formula & space group & functional & volume [Å³ per atom] \\
\hline
FeCoCu & #156 & EAM (force field) & 11.6 \\